Formula; Case; Method; Remark; Result
bare Ru(0001); "bis(ethylcyclopentadienyl)ruthenium adsorbed on a full inhibitor layer of hexanethiol (bound by HexSH → C6H13S* + ½ H2; 5.7 per nm²), less one molecule per cell,, 1.57 nm² cell"; transition-state theory on r²SCAN+rVV10; "not checked against measurements; with estimated vibrations"; log10[k_des,mol (s⁻¹)] at 150 °C 11.9
amorphous SiO2 with 4.1 OH per nm²; "reaction C4H11O2Si* + H2O → C4H12O3Si + H* at a full inhibitor layer of butyltrihydroxysilane (bound by Si(nBu)(OH)3 + H* → SiC4H11O2* + H2O; 2.8 per nm²), 1.45 nm² cell"; r²SCAN+rVV10; "one patch of a glass that a learned potential made; the slab has a lower form"; newly formed H-O bond length in the product 0.98 angstrom
clean (100) surface of TiN; "reaction SiH3(NSi2H6) → SiH2(NSi2H6)* + H* at a full inhibitor layer of butanethiol (bound by BuSH → C4H9S* + ½ H2; 5.6 per nm²), less one molecule per cell,, lateral cell area: 1.78 nm²"; r²SCAN+rVV10; "not checked against measurements; the reference layer relaxed to a lower form"; "transition-state energy referenced to the reactants at infinite separation 1.18 eV; inhibitor-induced shift in transition-state energy (inhibited minus uninhibited surface, each at its best site) 2.05 eV; final-state energy with products adsorbed, relative to reactants at infinite separation 0.10 eV"
bare amorphous HfO2; "tetrakis(dimethylamido)hafnium adsorbed on a full inhibitor layer of butanethiol (bound by BuSH → C4H9S* + H*; 0.8 per nm²), 1.19 nm² cell"; rev-vdW-DF2//r²SCAN+rVV10; "not checked against measurements; one patch of a glass that a learned potential made"; E_ads of the molecule (negative = bound) -2.65 eV
bare Cu(111); "trihydrido(trimethylamine)aluminium adsorbed on a full inhibitor layer of aniline (bound by aniline → C6H6N* + ½ H2; 5.4 per nm²), less one molecule per cell,, 1.48 nm² cell"; r²SCAN+rVV10; -; "shortest distance from the molecule's H to an inhibitor's C 2.63 angstrom; Al height of the precursor above the pristine layer's top heavy atom 3.6 angstrom; total Bader charge of the adsorbed molecule 0.00 e"
clean W(110); "reaction Hf(NMe2)4 → Hf(NMe2)3* + NMe2* (Hf(NMe2)4 = tetrakis(dimethylamido)hafnium) at a full inhibitor layer of 1-hexene (bound by BuCHCH2 → C6H11* + ½ H2; 3.4 per nm²), less one molecule per cell,, supercell area 1.48 nm², p_gas = 10 Pa"; transition-state theory on r²SCAN+rVV10; "not checked against measurements; with estimated vibrations"; "log10 of the forward prefactor in s⁻¹ at 250 °C, with the adsorbed state as the initial state 8.2; common logarithm of the forward reaction rate coefficient (per second, from the adsorbed state) at 250 °C -9.4"
silicon (100)-(2×1) surface in which every dimer carries one NH2 group and one hydrogen atom (NH2 always on the same side of the row); reaction Ru(tmm)(CO)3 → Ru(tmm)(CO)2* + CO (Ru(tmm)(CO)3 = tricarbonyl(trimethylenemethane)ruthenium), supercell area 1.18 nm², p_gas = 10 Pa; transition-state theory on optB88-vdW//r²SCAN+rVV10; r2SCAN+rVV10 missed its lab check on sticking probabilities; "log10 of the net turnover frequency in s⁻¹ at 150 °C, neglecting competing reactions -12.5; log10 of the net turnover frequency in s⁻¹ at 250 °C, neglecting competing reactions -10.1; log10 of the net turnover frequency in s⁻¹ at 350 °C, neglecting competing reactions -8.5; log10 of the net turnover frequency in s⁻¹ at 450 °C, neglecting competing reactions -7.3"
(0001) surface of wurtzite CoO bearing 5.7 bridging OH groups per square nanometre, representing cobalt native oxide; "reaction C3H9OSi* + H* → C3H10OSi at a full inhibitor layer of (dimethylamino)trimethylsilane (bound by SiMe3(NMe2) + H* → SiC3H9* + C2H7N; 2.8 per nm²), lateral cell area: 1.40 nm²"; transition-state theory on rev-vdW-DF2//r²SCAN+rVV10; "r2SCAN+rVV10 missed its lab check on layers' densities and losses; the saddle may be that of another motion; this method nearly closes the oxide's gap"; "log10 of the net turnover frequency in s⁻¹ at 150 °C, neglecting competing reactions -0.5; log10 of the net turnover frequency in s⁻¹ at 250 °C, neglecting competing reactions 3.1; log10 of the net turnover frequency in s⁻¹ at 350 °C, neglecting competing reactions 5.5; log10 of the net turnover frequency in s⁻¹ at 450 °C, neglecting competing reactions 7.1"